Computed values

At the rev-vdW-DF2 on r2SCAN+rVV10 geometries level, one HF molecule in amorphous SiO2 (at one cell's bottleneck, in a ring of 7 Si and 7 O atoms, centred 2.22 Å from the nearest atom of the undisturbed glass, closest contact H to O 1.51 Å) (remark: not checked against measurements; a learned potential made the glass; one of the path's saddles is unconfirmed, so the barrier may be too low) shows an activation energy of permeability (peak of the lowest-barrier path across the glass, gas-phase reference) of 0.17 eV and a percolation barrier for diffusion through the glass, measured from the deepest site of 0.63 eV.
At the DFT-r2SCAN level, an O atom (bonded to 2 In, 1 Ga and 1 Zn; 3.98 Å from the defect) at interstitial H (charge +1; as a hydroxyl; nearest metals Ga at 2.3 Å, In at 2.8 Å, In at 2.9 Å, In at 3.2 Å and In at 3.3 Å) in low-density amorphous InGaZnO4 (5.53 g/cm³) (remark: such values missed their lab check; a learned potential made the glass) shows a C_Q(¹⁷O) of -2.05 MHz and a quadrupolar asymmetry parameter ηQ of 0.89.